DFT results

crystal  system  method  remark  shift of the onset of the O K-edge absorption (relative to the same atom without the defect) [eV]  shift of the centroid of the O K-edge absorption (relative to the same atom without the defect) [eV]
low-density amorphous InGaZnO4 (5.24 g/cm³)  O atom (neighbours Ga at 1.86 Å (which has 4 O), Ga at 2.02 Å (5 O), In at 2.24 Å (6 O), In at 2.37 Å (5 O); 3.37 Å from the defect) at an O vacancy (charge 0; the missing O was bonded to 2 Ga and 1 Zn; nearest metals Zn at 1.5 Å, Ga at 1.5 Å, Ga at 2.6 Å, In at 3.3 Å and In at 3.8 Å)  r²SCAN with a full core hole  such values missed their lab check; a learned potential made the glass; includes a lasting rearrangement of the glass  -0.34  0.34
In-Zn-O in the amorphous phase (In:Zn at. ratio 2:1)  O atom (neighbours Zn at 1.92 Å (which has 3 O), In at 2.06 Å (6 O), In at 2.09 Å (4 O); 2.63 Å from the defect) at an O vacancy (charge +2; the missing O was bonded to 3 In; nearest metals In at 2.4 Å, In at 2.5 Å, Zn at 2.8 Å, In at 3.2 Å and In at 3.4 Å)  LAK with a full core hole on r²SCAN geometries  such values missed their lab check; a learned potential made the glass  -0.01  -0.22
Ga2O3 in the amorphous state  O atom (neighbours Ga at 1.88 Å (which has 4 O), Ga at 1.93 Å (4 O), Ga at 1.94 Å (5 O); 2.36 Å from the defect) at an O vacancy (charge 0; the missing O was bonded to 3 Ga; nearest metals Ga at 1.5 Å, Ga at 1.6 Å, Ga at 2.1 Å, Ga at 3.2 Å and Ga at 3.4 Å)  r²SCAN with a full core hole  such values missed their lab check; a learned potential made the glass  -0.51  -0.06